Computed values

Task: estimate the DFT-LDA result for As3Sc2Ti (P-3m1).
Answer: N(E) within ~0.2 eV of E_F 0.432 states/eV per atom

Task: estimate the DFT (PBEsol) result for Sn2SrTe3 (Immm) (remark: without LO-TO splitting).
Answer: highest Γ-point phonon frequency 158 1/cm

Q: What does DFT (PBEsol) give for IrCo5Ag2 (Amm2) (+0.5% uniaxial strain along [001])?
A: The cell parameter a is 4.196 Å, the length of lattice vector b is 5.408 Å, the lattice constant c is 8.924 Å, the calculated density is 11.52 g/cm^3, the avg. NN distance r_NN is 2.470 Å and the minimum first-shell distance around Co is 2.385 Å.

Task: estimate the r2SCAN meta-GGA result for MgIn2SiSn2 (Ibam).
Answer: calculated bandgap energy 0.00 eV

Q: What does HSE06 hybrid DFT give for CoNi2Sn8 (P-1)?
A: The calculated bandgap energy is 0.00 eV.

Q: What does mBJ give for Li8O8PbSn (Amm2) (with the lattice vectors of Li8SnGeO8)?
A: The hole effective mass (harmonic mean over directions) is 1.553 m0.

Q: What does DFT (PBEsol) give for Au4In2Sn (R-3m)?
A: The calculated bandgap energy is 0.00 eV.

Task: estimate the MACE-MPA-0 (machine-learned potential) result for C4Cr2MoTa (Pmm2) (under uniaxial strain of -0.75% in the [010] direction).
Answer: elastic strain energy 0.826 meV/atom and σ_uniaxial (tensile > 0) -3.650 GPa

Task: estimate the r2SCAN meta-GGA result for BaO6PbSn2 (Pmm2) (ε_biax = -4.5% in the (010) plane).
Answer: electron effective mass m* 0.28 m0

Q: What does DFT (PBEsol) give for CsZnAlP2 (C2/m) (remark: without LO-TO splitting)?
A: The highest Γ-point phonon frequency is 421 1/cm.

Q: What does HSE06 hybrid DFT give for Co2Fe2Pd3 (R3m) (+2.4% biaxial strain parallel to (0001), zero out-of-plane strain)?
A: The calculated bandgap energy is 0.00 eV.

Q: What does DFT (PBEsol) give for Ge2Pt2Y (P4/nmm) (under an applied pressure of 9 GPa)?
A: The average volume per atom is 17.0 Å³ per atom.

Q: What does rigid-ion Morse (force field) give for ordered Ba0.5Sr0.5ZrO3 (Amm2) (+2% biaxial strain parallel to (100), zero out-of-plane strain) (remark: doubtful)?
A: The elastic strain energy is 15.58 meV/atom and the mean in-plane normal stress in the tension-positive convention is 8.041 GPa.

Q: What does HSE06 hybrid DFT give for AuCu2In2NiZr2 (P-4m2)?
A: The N(E) within ~0.2 eV of E_F is 0.196 states/eV per atom.

Q: What does HSEsol give for ordered In0.25Ga0.75P (P3m1) (ε_biax = -3% in the (10-10) plane)?
A: The calculated bandgap energy is 1.29 eV.

Task: estimate the MS-PBEl result for Sr3PbHf2O9 (P-3m1).
Answer: hole effective mass (harmonic mean over directions) 1.270 m0